a shorted capacitor of polar (Pca21) Hf0.5Zr0.5O2 (111) between Pt(111) electrodes, 6 cation planes thick, ordered alloy, fcc Pt strained to fit the film, abrupt single-domain model, polarization counted from cubic fluorite, with 1/2 H added for each outermost cation at its top interface, at the top electrode
functional: r²SCAN+rVV10
remark: this method missed its lab check; an electrode reconstructed; includes any change in the interface's bonding
change in electron barrier height on polarisation reversal (pointing away from the electrode minus towards it): -0.08 eV
screening length λ<sub>eff</sub>: -0.011 Å